Simulation summary

cubic perovskite MoPbO3
functional: PBE
softest optical mode frequency at q = 0 (negative if unstable): 65.57 cm^-1

defect chalcopyrite In2ZnTe4, at 3 GPa
functional: PBEsol
softest optical mode frequency at q = 0 (negative if unstable): 45.92 cm^-1

ordered Mg0.25Zn0.75S (P3m1), +0.75% biaxial strain in the (0001) plane
functional: r2SCAN+D3(BJ)
softest optical mode frequency at q = 0 (negative if unstable): 53.51 cm^-1

ordered AlSe0.75S0.25 (P3m1)
functional: PBE+D3(BJ)
softest optical mode frequency at q = 0 (negative if unstable): 21.52 cm^-1
mean electronic dielectric constant ε_∞: 6.552

ordered Ga0.25Al0.75N (P-4m2)
functional: PBEsol+D3(BJ)
softest optical mode frequency at q = 0 (negative if unstable): 180.4 cm^-1

Zr2Sr3S4Te3 (I4mm)
functional: MACE-MPA-0 (machine-learned potential)
softest optical mode frequency at q = 0 (negative if unstable): -27.25 cm^-1

Sn2PdLi (Fm-3m)
functional: r²SCAN
softest optical mode frequency at q = 0 (negative if unstable): 69.84 cm^-1

CuNa2Ge2O6 (P21/c)
functional: SevenNet-0 (machine-learned potential)
softest optical mode frequency at q = 0 (negative if unstable): 35.82 cm^-1

Cu2YGaS4 (I-4)
functional: LDA
softest optical mode frequency at q = 0 (negative if unstable): 58.83 cm^-1

Si3Ge2Sn (P3m1), +1.2% biaxial strain in the (0001) plane
functional: GFN1-xTB (tight binding)
softest optical mode frequency at q = 0 (negative if unstable): 40.34 cm^-1

Fe2AsBr (R-3m)
functional: PET-OMat-S (machine-learned potential)
softest optical mode frequency at q = 0 (negative if unstable): -70.68 cm^-1

CdSiN2 (R3m), at 16 GPa
functional: PBE+D3
softest optical mode frequency at q = 0 (negative if unstable): 88.75 cm^-1